DFT results

With r2SCAN with spin–orbit coupling, we obtain for electrons in the conduction band of TaVO5 (space group No. 62) a Seebeck coefficient α for a doping density of 1e+18/cm³ at 900 K of -645 μV K⁻¹, a Seebeck coefficient α for a doping density of 1e+19/cm³ at 900 K of -448 μV K⁻¹, a Seebeck coefficient α for a doping density of 1e+20/cm³ at 900 K of -257 μV K⁻¹ and a Seebeck coefficient α for a doping density of 1e+21/cm³ at 900 K of -103 μV K⁻¹.